free-standing ZrO2 slab (parent phase: polar orthorhombic Pca21, orientation: (110), cation layers: 8), c-axis polarization, 3 HCl added to each side of the slab, in-plane cell area 37 Å² by r²SCAN+rVV10 (remark: not checked against measurements) → surface stress σ_s parallel to the 5.08 Å side of the cell (+ tensile, − compressive) -2.37 N/m, surface stress perpendicular to the 5.08 Å cell edge (tensile positive) -1.55 N/m, magnitude of the surface stress f_xy (x along the 5.08 Å cell edge) 0.00 N/m